DFT results

r2SCAN+rVV10 run on cubic RbUS3 in Pm-3m, cubic finished: ⟨V_Bader⟩(Rb) = 27.7 Å^3, ⟨V_Bader⟩(U) = 18.2 Å^3, ⟨V_Bader⟩(S) = 31.2 Å^3
DFT (r2SCAN) run on hexagonal EuNi5 in P6/mmm, hexagonal finished: ε″ (interband, 3 eV) = 11, ε″ (interband, 5 eV) = 5.5
DFT (r2SCAN) run on rhombohedral Fr2CdZn3F12 in R-3m, rhombohedral finished: mean atomic volume = 16.3 Å³ per atom
r2SCAN+U run on CsEuFeO3 in Cmcm finished: total magnetic moment per atom = 0.33 μB/atom
r2SCAN+rVV10 run on monoclinic Cd2Sn2SbP3 in C2, monoclinic finished: principal component of the electric field gradient at the cadmium site = 4.36 ×10²¹ V/m², asymmetry parameter of the electric field gradient at Cd = 0.16, principal component of the electric field gradient at the tin site = -1.97 ×10²¹ V/m², asymmetry parameter of the electric field gradient at Sn = 0.67, principal component of the electric field gradient at the antimony site = -26.6 ×10²¹ V/m², asymmetry parameter of the electric field gradient at Sb = 0.65
DFT (r2SCAN) run on BaYF5 in P21/m finished: mean atomic volume = 16.3 Å³ per atom
DFT (r2SCAN) run on monoclinic La2RhSi2 in C2/m, monoclinic finished: ⟨V_Bader⟩(La) = 23.0 Å^3, ⟨V_Bader⟩(Rh) = 23.9 Å^3, ⟨V_Bader⟩(Si) = 23.5 Å^3
r2SCAN+rVV10 run on rhombohedral Y8SiTe3S3 in R-3m, rhombohedral finished: ⟨V_Bader⟩(Y) = 19.2 Å^3, ⟨V_Bader⟩(Si) = 33.1 Å^3, ⟨V_Bader⟩(Te) = 40.2 Å^3, ⟨V_Bader⟩(S) = 28.4 Å^3
DFT (r2SCAN) run on monoclinic Sr2Pd6CuSi in C2/m, monoclinic finished: mean Bader effective charge QB of Sr = 1.42 e, mean Bader effective charge QB of Pd = -0.62 e, mean Bader effective charge QB of Cu = -0.08 e, mean Bader effective charge QB of Si = 0.93 e
r2SCAN+rVV10 run on CsPb2GaCl8 in P-1 finished: minimum Ga–Cl interatomic distance = 2.35 Å, minimum Pb–Cl interatomic distance = 2.74 Å, minimum Cs–Cl interatomic distance = 3.47 Å
DFT (r2SCAN) run on orthorhombic Tb(SeO3)Cl in Pnma, orthorhombic finished: shear elastic modulus = 21.4 GPa, elastic modulus = 55.1 GPa, Poisson's ratio = 0.29, theoretical density = 4.74 g/cm^3, modulus of hydrostatic compression = 33.0 GPa, A^U = 6.0
r2SCAN shifted to the HSE06 gap run on CuMg2V2O8 in P21/c finished: zero-frequency electronic refractive index = 2.02, electronic contribution to the dielectric constant = 4.06, refractive index n (λ = 589 nm) = 2.07, static electronic birefringence = 0.135, birefringence Δn at 589 nm = 0.151, constringence = 28
DFT (r2SCAN) run on tetragonal LaZn2PN4 in I-42m, tetragonal finished: absolute value of the nuclear quadrupole coupling constant of nitrogen = 1.95 MHz, highest N NQR frequency = 1.61 MHz
DFT (r2SCAN) run on orthorhombic Zr3RhPt2Zn2Al in Amm2, orthorhombic finished: calculated band gap Eg = 0.00 eV
r2SCAN shifted to the HSE06 gap run on Sr2Zn(SeO3)3 in P-1 finished: index of refraction at 47° to the a-axis for a wavelength of 589 nm = 1.82, index of refraction at 38° to the b-axis for a wavelength of 589 nm = 1.84, 589 nm refractive index for polarization 46° off the c-axis = 1.87
r2SCAN+U shifted to the HSE06 gap run on SrFe3(P2O7)2 in P21/c finished: direct absorption onset at α = 1 μm⁻¹ = 4.57 eV, calculated absorption edge offset above Eg = 0.56 eV, direct absorption onset at α = 10 μm⁻¹ = 6.46 eV, α_dir(589 nm) = 0.00 per μm, theoretical maximum power conversion efficiency of a 0.5 μm thick solar cell from direct absorption = 0.0 %
DFT (r2SCAN) run on trigonal Y9In3N2 in P-3m1, trigonal finished: ⟨V_Bader⟩(Y) = 19.0 Å^3, ⟨V_Bader⟩(In) = 44.4 Å^3, ⟨V_Bader⟩(N) = 15.8 Å^3
r2SCAN+rVV10 run on tetragonal K2PbCl2F2 in I4/mmm, tetragonal finished: E_f = -2.33 eV atom⁻¹
DFT (r2SCAN) run on tetragonal MgPd4 in I4/m, tetragonal finished: stiffness coefficient c11 = 208 GPa, stiffness coefficient c12 = 117 GPa, stiffness coefficient c13 = 130 GPa, stiffness coefficient c33 = 192 GPa, stiffness coefficient c44 = 77.1 GPa, stiffness coefficient c66 = 60.9 GPa
DFT (r2SCAN) run on orthorhombic Fe3GaAl2 in Pmmm, orthorhombic finished: absolute value of the nuclear quadrupole coupling constant of aluminum = 4.15 MHz, highest Al NQR frequency = 1.22 MHz
r2SCAN+rVV10 run on monoclinic C12H15Cl2NO2S in Cc, monoclinic finished: nitrogen 2p occupation number per atom = 3.9, occupied N 2p band center relative to the valence band maximum = -4.48 eV, sulfur 3p occupation number per atom = 1.6, occupied S 3p band center relative to the valence band maximum = -7.17 eV, chlorine 3p occupation number per atom = 5.0, occupied Cl 3p band center relative to the valence band maximum = -2.83 eV
DFT (r2SCAN) run on hexagonal PrAuGe in P63mc, hexagonal finished: bulk modulus B0 = 91 GPa
r2SCAN+U run on monoclinic WO(AsO4) in C2/c, monoclinic finished: oxygen 2p occupation number per atom = 4.9, occupied O 2p band center relative to the valence band maximum = -4.43 eV
DFT (r2SCAN) run on orthorhombic ScCu5Zn7 in Imm2, orthorhombic finished: mean atomic volume = 13.7 Å³ per atom
DFT (r2SCAN) run on orthorhombic Ru2RhAl3 in Cmmm, orthorhombic finished: CIELAB lightness = 65, CIELAB a* (+ red, − green) = 2, color parameter b* = -6, CIELAB chroma C* = 7
DFT (r2SCAN) run on monoclinic Ba8RhPtAg2 in P2/m, monoclinic finished: silver 4d occupation number per atom = 9.9, DOS-weighted average of E − EF over occupied Ag 4d states = -5.18 eV
DFT (r2SCAN) run on tetragonal La2RhTl8 in P4/mmm, tetragonal finished: ε″ (interband, 0.5 eV) = 102, ε″ (interband, 0.75 eV) = 71, ε″ (interband, 1 eV) = 56, ε″ (interband, 1.25 eV) = 44, ε″ (interband, 1.5 eV) = 29, ε″ (interband, 2 eV) = 17
DFT (r2SCAN) run on Ca3Y3N5 in P-1 finished: calculated band gap Eg = 0.34 eV
DFT (r2SCAN) run on tetragonal Sr2NiPt4Sb3 in P-4m2, tetragonal finished: total magnetic moment per atom = 0.10 μB/atom
DFT (r2SCAN) run on AgSeO4 in Pnma finished: DOS effective mass md* of the conduction band = 5.5 m₀, NC (300 K) = 3.2e+20 cm⁻³, energy separation to the next conduction band of the same spin = 0.00 eV, mh* = 1.8 m₀, valence band DOS mass = 2.2 m₀, valence band effective density of states Nv at room temperature = 8e+19 cm⁻³
DFT (r2SCAN) run on hexagonal Dy5Ge3C in P63/mcm, hexagonal finished: principal component of the electric field gradient at the germanium site = 9.90 ×10²¹ V/m², asymmetry parameter of the electric field gradient at Ge = 0.20, absolute value of the nuclear quadrupole coupling constant of germanium = 46.9 MHz, highest Ge NQR frequency = 7.80 MHz, principal component of the electric field gradient at the carbon site = -1.19 ×10²¹ V/m², asymmetry parameter of the electric field gradient at C = 0.00
DFT (r2SCAN) run on YTiFe10 in Pmmm finished: Y 4d partial density of states at the Fermi level per eV per Y atom = 0.34, Ti 3d partial density of states at the Fermi level per eV per Ti atom = 0.41, Fe 3d partial density of states at the Fermi level per eV per Fe atom = 0.45